First-principles data

Within r2SCAN, YCuAgSi₂ (space group I-4m2) is found to have a Fermi-level density of states of 0.19 per eV per atom.